With transition-state theory on ωB97M-V//r2SCAN+rVV10, we obtain for the reaction O-H* + Hf(NMe2)4 → O-Hf(NMe2)3* + HNMe2 (Hf(NMe2)4 = tetrakis(dimethylamido)hafnium) at a full inhibitor layer of p-toluidine (bound by toluidine + OH* → C7H8N* + H2O; 4.2 per nm²) on a-HfO₂ slab with 6.7 surface OH per nm² (lateral cell area 1.19 nm², under 10 Pa of gas) (remark: not checked against measurements; from a constrained structure, not a true saddle; one patch of a glass that a learned potential made; the final products' energy is unknown; with estimated vibrations) a log10 of the net turnover frequency in s⁻¹ at 150 °C, neglecting competing reactions of -65.1, a log10 of the net turnover frequency in s⁻¹ at 250 °C, neglecting competing reactions of -53.7 and a log10 of the net turnover frequency in s⁻¹ at 350 °C, neglecting competing reactions of -45.9.
Calculations on trimethylindium adsorbed on a full inhibitor layer of aniline (bound by aniline → C6H6N* + ½ H2; 4.5 per nm²) on bare TiN(100) (1.78 nm² cell, gas at 10 Pa) with transition-state theory on optB88-vdW//r2SCAN+rVV10 (remark: not checked against measurements; with estimated vibrations) yield a log10 of the equilibrium fractional coverage by the intact molecule at 250 °C, ignoring reactions of -7.2.